First-principles data

Crystal, Space group, System, Theory, Remark, Result
Cd5ZnSeTe5, Cm, "Sb substituting for Te (site 1 of 5), 1 in 15", r2SCAN, -, "a-axis lattice constant 16.83 Å; cell parameter along the b axis 4.474 Å; lattice constant c 10.90 Å; ⟨dNN⟩ (dopant site, 4-fold coordination) 2.718 Å; atomic volume change ΔΩ/Ω0 -0.213 %"
Ti3Ni, Pm-3n, "Hf dopant on a Ti site, 1 in 24", r2SCAN, -, "a-axis lattice constant 4.935 Å; ⟨dNN⟩ (dopant site, 14-fold coordination) 2.905 Å; atomic volume change ΔΩ/Ω0 1.111 %"
Ca2Pd3Ga, R-3m, "Ta dopant on a Ca site, 12.5% Ta", r2SCAN, -, "a-axis lattice constant 5.578 Å; lattice constant c 12.28 Å; ⟨dNN⟩ (dopant site, 16-fold coordination) 3.142 Å; atomic volume change ΔΩ/Ω0 -1.916 %"
Sr2As, I4/mmm, "P dopant on an As site, 1 in 10", r2SCAN, -, "a-axis lattice constant 4.835 Å; lattice constant c 16.83 Å; ⟨dNN⟩ (dopant site, 9-fold coordination) 3.351 Å; atomic volume change ΔΩ/Ω0 -0.535 %"
Hf2TaIr, P4/mmm, -, r2SCAN, -, a-axis lattice constant 3.265 Å; lattice constant c 6.956 Å; density ρ 16.35 g/cm3; mean distance to the closest neighbouring atom 2.860 Å; shortest interatomic distance 2.828 Å
Si5C, Cmc21, "N substituting for C, 1 in 6", r2SCAN, -, "a-axis lattice constant 3.605 Å; cell parameter along the b axis 9.704 Å; lattice constant c 12.23 Å; ⟨dNN⟩ (dopant site, 4-fold coordination) 2.106 Å; atomic volume change ΔΩ/Ω0 0.050 %"
SiC (silicon carbide), Amm2, -, HSE06, -, a-axis lattice constant 3.081 Å; cell parameter along the b axis 6.282 Å; lattice constant c 8.948 Å
PbSnSeTe, P2/m, "S substituting for Te (next to 2 Pb and 4 Sn), 6.25% S", r2SCAN, -, "a-axis lattice constant 7.673 Å; cell parameter along the b axis 4.446 Å; lattice constant c 7.681 Å; ⟨dNN⟩ (dopant site, 6-fold coordination) 3.045 Å; atomic volume change ΔΩ/Ω0 -0.011 %"
BaAg2GeSe4, I222, "As dopant on a Se site, 1 in 16", r2SCAN, -, "a-axis lattice constant 7.050 Å; cell parameter along the b axis 7.351 Å; lattice constant c 8.291 Å; ⟨dNN⟩ (dopant site, 3-fold coordination) 2.521 Å; atomic volume change ΔΩ/Ω0 -0.986 %"
HfZr2TiO8, C2/m, "N dopant on an O site (next to 1 Hf and 2 Zr), 1 in 24", r2SCAN, -, "a-axis lattice constant 9.573 Å; cell parameter along the b axis 6.365 Å; lattice constant c 4.817 Å; ⟨dNN⟩ (dopant site, 3-fold coordination) 2.123 Å; atomic volume change ΔΩ/Ω0 0.595 %"
CrMnSb2O8, Cmmm, -, r2SCAN, not the ground state, a-axis lattice constant 6.418 Å; cell parameter along the b axis 6.756 Å; lattice constant c 6.091 Å
Ca2AgO6I, R3, "Pd dopant on an Ag site, 1 in 4", PBEsol, -, "a-axis lattice constant 5.731 Å; lattice constant c 15.00 Å; ⟨dNN⟩ (dopant site, 3-fold coordination) 2.110 Å; atomic volume change ΔΩ/Ω0 -1.033 %"
Zr3Ti2N5, Immm, -, r2SCAN, -, a-axis lattice constant 3.143 Å; cell parameter along the b axis 4.476 Å; lattice constant c 15.77 Å; density ρ 6.582 g/cm3; mean distance to the closest neighbouring atom 2.186 Å; shortest interatomic distance 2.132 Å
Na2AuCoO4, Amm2, "Cl dopant on an O site (5-fold site), 1 in 16", HSE06, not the ground state, "a-axis lattice constant 5.711 Å; cell parameter along the b axis 3.859 Å; lattice constant c 11.13 Å; ⟨dNN⟩ (dopant site, 2-fold coordination) 2.439 Å; atomic volume change ΔΩ/Ω0 5.765 %"
ZrPt6Zn5, C2/m, -, r2SCAN, -, a-axis lattice constant 4.076 Å; cell parameter along the b axis 12.12 Å; lattice constant c 7.226 Å
Ti6GaC, R-3, "N substituting for C, 1 in 4", r2SCAN, -, "a-axis lattice constant 7.801 Å; lattice constant c 7.038 Å; ⟨dNN⟩ (dopant site, 6-fold coordination) 2.057 Å; atomic volume change ΔΩ/Ω0 -0.548 %"